Compound; Space group; Method; Remark; Result
tetragonal ZnFeGeO4; P4_122, #91; r²SCAN+U shifted to the HSE06 gap; -; "calculated blueshift of the absorption onset from the bandgap 1.77 eV; photon energy hν at the 10 per micron onset of direct absorption 4.57 eV; coefficient of direct absorption for 589 nm light 0.088 per μm; photovoltaic efficiency limit of a 0.5 μm film from direct optical transitions 3.8 %"
monoclinic Li3Nd2PmSe6; C2/m, #12; r²SCAN shifted to the HSE06 gap; 4f levels left out; "calculated blueshift of the absorption onset from the bandgap 0.99 eV; photon energy hν at the 10 per micron onset of direct absorption 3.20 eV; coefficient of direct absorption for 589 nm light 0.00 per μm; photovoltaic efficiency limit of a 0.5 μm film from direct optical transitions 2.1 %"
monoclinic Cs3Sc2As3; P2_1/m, #11; r²SCAN+rVV10 shifted to the HSE06 gap; -; "calculated blueshift of the absorption onset from the bandgap 0.83 eV; photon energy hν at the 10 per micron onset of direct absorption 2.29 eV; coefficient of direct absorption for 589 nm light 3.4 per μm; photovoltaic efficiency limit of a 0.5 μm film from direct optical transitions 17.1 %"
rhombohedral RbNpSeS; R3m, #160; r²SCAN+rVV10 shifted to the HSE06 gap; -; "calculated blueshift of the absorption onset from the bandgap 0.11 eV; photon energy hν at the 10 per micron onset of direct absorption 1.90 eV; coefficient of direct absorption for 589 nm light 19 per μm; photovoltaic efficiency limit of a 0.5 μm film from direct optical transitions 27.7 %"
orthorhombic CsSrAlSe3; Cmcm, #63; r²SCAN+rVV10 shifted to the HSE06 gap; -; "calculated blueshift of the absorption onset from the bandgap 0.61 eV; photon energy hν at the 10 per micron onset of direct absorption 4.59 eV; coefficient of direct absorption for 589 nm light 0.00 per μm; photovoltaic efficiency limit of a 0.5 μm film from direct optical transitions 4.9 %"
orthorhombic K2AuP; Cmcm, #63; r²SCAN+rVV10 shifted to the HSE06 gap; -; "calculated blueshift of the absorption onset from the bandgap 0.56 eV; photon energy hν at the 10 per micron onset of direct absorption 2.34 eV; coefficient of direct absorption for 589 nm light 1.6 per μm; photovoltaic efficiency limit of a 0.5 μm film from direct optical transitions 20.5 %"
monoclinic Sr3AsP; P2_1/c, #14; r²SCAN+rVV10 shifted to the HSE06 gap; -; "calculated blueshift of the absorption onset from the bandgap 0.32 eV; photon energy hν at the 10 per micron onset of direct absorption 2.18 eV; coefficient of direct absorption for 589 nm light 7.3 per μm; photovoltaic efficiency limit of a 0.5 μm film from direct optical transitions 26.3 %"
tetragonal Nb4Rh5Bi5; I-4, #82; r²SCAN shifted to the HSE06 gap; -; "calculated blueshift of the absorption onset from the bandgap 0.45 eV; photon energy hν at the 10 per micron onset of direct absorption 1.81 eV; coefficient of direct absorption for 589 nm light 40 per μm; photovoltaic efficiency limit of a 0.5 μm film from direct optical transitions 19.8 %"
rhombohedral Ag3Bi3SnS8; R-3m, #166; r²SCAN shifted to the HSE06 gap; -; "calculated blueshift of the absorption onset from the bandgap 0.63 eV; photon energy hν at the 10 per micron onset of direct absorption 2.07 eV; coefficient of direct absorption for 589 nm light 11 per μm; photovoltaic efficiency limit of a 0.5 μm film from direct optical transitions 15.6 %"
ZnInON; Pmc21; r²SCAN shifted to the HSE06 gap; -; "calculated blueshift of the absorption onset from the bandgap 0.04 eV; photon energy hν at the 10 per micron onset of direct absorption 2.09 eV; coefficient of direct absorption for 589 nm light 10 per μm; photovoltaic efficiency limit of a 0.5 μm film from direct optical transitions 31.4 %"
monoclinic Ce2InBr8; C2/m, #12; r²SCAN+U shifted to the HSE06 gap; -; "calculated blueshift of the absorption onset from the bandgap 0.21 eV; photon energy hν at the 10 per micron onset of direct absorption 0.89 eV; coefficient of direct absorption for 589 nm light 0.12 per μm; photovoltaic efficiency limit of a 0.5 μm film from direct optical transitions 13.4 %"
monoclinic V3O5F; Pc, #7; r²SCAN+U shifted to the HSE06 gap; -; "calculated blueshift of the absorption onset from the bandgap 0.02 eV; photon energy hν at the 10 per micron onset of direct absorption 1.78 eV; coefficient of direct absorption for 589 nm light 18 per μm; photovoltaic efficiency limit of a 0.5 μm film from direct optical transitions 28.5 %"
monoclinic Sr2GeSe2S2; P2_1/m, #11; r²SCAN+rVV10 shifted to the HSE06 gap; -; "calculated blueshift of the absorption onset from the bandgap 0.43 eV; photon energy hν at the 10 per micron onset of direct absorption 3.64 eV; coefficient of direct absorption for 589 nm light 0.00 per μm; photovoltaic efficiency limit of a 0.5 μm film from direct optical transitions 6.5 %"
tetragonal Ba2AlWO6; I4/mmm, #139; r²SCAN+U shifted to the HSE06 gap; -; "calculated blueshift of the absorption onset from the bandgap 1.57 eV; photon energy hν at the 10 per micron onset of direct absorption 2.92 eV; coefficient of direct absorption for 589 nm light 0.054 per μm; photovoltaic efficiency limit of a 0.5 μm film from direct optical transitions 3.3 %"
K3PdSc2O6; C2/m; r²SCAN shifted to the HSE06 gap; -; "calculated blueshift of the absorption onset from the bandgap 0.08 eV; photon energy hν at the 10 per micron onset of direct absorption 2.60 eV; coefficient of direct absorption for 589 nm light 0.00 per μm; photovoltaic efficiency limit of a 0.5 μm film from direct optical transitions 4.0 %"
monoclinic Tl2MoI2Cl4; C2/m, #12; r²SCAN+U+rVV10 shifted to the HSE06 gap; -; "calculated blueshift of the absorption onset from the bandgap 0.66 eV; photon energy hν at the 10 per micron onset of direct absorption 2.86 eV; coefficient of direct absorption for 589 nm light 1.0 per μm; photovoltaic efficiency limit of a 0.5 μm film from direct optical transitions 12.8 %"
monoclinic TlV5Se8; Cm, #8; r²SCAN shifted to the HSE06 gap; -; "calculated blueshift of the absorption onset from the bandgap 0.07 eV; photon energy hν at the 10 per micron onset of direct absorption 1.15 eV; coefficient of direct absorption for 589 nm light 29 per μm; photovoltaic efficiency limit of a 0.5 μm film from direct optical transitions 26.2 %"
monoclinic K2Hg2Te2Se; C2/m, #12; r²SCAN+rVV10 shifted to the HSE06 gap; -; "calculated blueshift of the absorption onset from the bandgap 0.25 eV; photon energy hν at the 10 per micron onset of direct absorption 1.73 eV; coefficient of direct absorption for 589 nm light 14 per μm; photovoltaic efficiency limit of a 0.5 μm film from direct optical transitions 25.3 %"
triclinic NaAg2RhCl8; P-1, #2; r²SCAN+rVV10 shifted to the HSE06 gap; -; "calculated blueshift of the absorption onset from the bandgap 0.11 eV; photon energy hν at the 10 per micron onset of direct absorption 1.49 eV; coefficient of direct absorption for 589 nm light 17 per μm; photovoltaic efficiency limit of a 0.5 μm film from direct optical transitions 29.2 %"
monoclinic IrPS; P2_1/c, #14; r²SCAN shifted to the HSE06 gap; -; "calculated blueshift of the absorption onset from the bandgap 0.40 eV; photon energy hν at the 10 per micron onset of direct absorption 2.81 eV; coefficient of direct absorption for 589 nm light 0.00 per μm; photovoltaic efficiency limit of a 0.5 μm film from direct optical transitions 9.7 %"
monoclinic Ba2LuAg5S6; C2/m, #12; r²SCAN shifted to the HSE06 gap; -; "calculated blueshift of the absorption onset from the bandgap 0.24 eV; photon energy hν at the 10 per micron onset of direct absorption 3.22 eV; coefficient of direct absorption for 589 nm light 0.00 per μm; photovoltaic efficiency limit of a 0.5 μm film from direct optical transitions 10.6 %"
tetragonal ordered AgI0.25Br0.5Cl0.25; I-42m, #121; r²SCAN+rVV10 shifted to the HSE06 gap; -; "calculated blueshift of the absorption onset from the bandgap 0.03 eV; photon energy hν at the 10 per micron onset of direct absorption 4.21 eV; coefficient of direct absorption for 589 nm light 0.00 per μm; photovoltaic efficiency limit of a 0.5 μm film from direct optical transitions 12.7 %"
KMgNiCl6; C2; r²SCAN+U+rVV10 shifted to the HSE06 gap; -; "calculated blueshift of the absorption onset from the bandgap 0.01 eV; photon energy hν at the 10 per micron onset of direct absorption 1.72 eV; photovoltaic efficiency limit of a 0.5 μm film from direct optical transitions 30.2 %"
monoclinic KMnSn3O8; Cm, #8; r²SCAN+U shifted to the HSE06 gap; -; "calculated blueshift of the absorption onset from the bandgap 0.03 eV; photon energy hν at the 10 per micron onset of direct absorption 4.36 eV; coefficient of direct absorption for 589 nm light 0.84 per μm; photovoltaic efficiency limit of a 0.5 μm film from direct optical transitions 20.7 %"
MgTaF6; C2/m; r²SCAN shifted to the HSE06 gap; -; "calculated blueshift of the absorption onset from the bandgap 0.14 eV; photon energy hν at the 10 per micron onset of direct absorption 8.70 eV; coefficient of direct absorption for 589 nm light 0.00 per μm; photovoltaic efficiency limit of a 0.5 μm film from direct optical transitions 3.1 %"
orthorhombic BaMgSnAs2; Cmc2_1, #36; r²SCAN+rVV10 shifted to the HSE06 gap; -; "calculated blueshift of the absorption onset from the bandgap 0.38 eV; photon energy hν at the 10 per micron onset of direct absorption 2.34 eV; coefficient of direct absorption for 589 nm light 7.6 per μm; photovoltaic efficiency limit of a 0.5 μm film from direct optical transitions 21.4 %"
monoclinic RaN; C2/m, #12; r²SCAN+rVV10 shifted to the HSE06 gap; -; "calculated blueshift of the absorption onset from the bandgap 0.29 eV; photon energy hν at the 10 per micron onset of direct absorption 1.47 eV; coefficient of direct absorption for 589 nm light 26 per μm; photovoltaic efficiency limit of a 0.5 μm film from direct optical transitions 22.4 %"
rhombohedral SrBi2Te4; R-3m, #166; r²SCAN+rVV10 shifted to the HSE06 gap; -; "calculated blueshift of the absorption onset from the bandgap 0.26 eV; photon energy hν at the 10 per micron onset of direct absorption 1.82 eV; coefficient of direct absorption for 589 nm light 26 per μm; photovoltaic efficiency limit of a 0.5 μm film from direct optical transitions 26.0 %"
Na2Mn2SnS6; C2/m; r²SCAN shifted to the HSE06 gap; -; "calculated blueshift of the absorption onset from the bandgap 0.04 eV; photon energy hν at the 10 per micron onset of direct absorption 2.55 eV; coefficient of direct absorption for 589 nm light 6.8 per μm; photovoltaic efficiency limit of a 0.5 μm film from direct optical transitions 22.4 %"
La2MgZnSe5; Cmc21; r²SCAN shifted to the HSE06 gap; -; "calculated blueshift of the absorption onset from the bandgap 0.41 eV; photon energy hν at the 10 per micron onset of direct absorption 3.09 eV; coefficient of direct absorption for 589 nm light 0.85 per μm; photovoltaic efficiency limit of a 0.5 μm film from direct optical transitions 16.2 %"
rhombohedral AcAgSeS; R-3m, #166; r²SCAN+rVV10 shifted to the HSE06 gap; -; "calculated blueshift of the absorption onset from the bandgap 0.07 eV; photon energy hν at the 10 per micron onset of direct absorption 3.04 eV; coefficient of direct absorption for 589 nm light 0.00 per μm; photovoltaic efficiency limit of a 0.5 μm film from direct optical transitions 13.9 %"
monoclinic AgAuBr2Cl2; C2/c, #15; r²SCAN+rVV10 shifted to the HSE06 gap; -; "calculated blueshift of the absorption onset from the bandgap 0.34 eV; photon energy hν at the 10 per micron onset of direct absorption 2.19 eV; coefficient of direct absorption for 589 nm light 7.3 per μm; photovoltaic efficiency limit of a 0.5 μm film from direct optical transitions 19.6 %"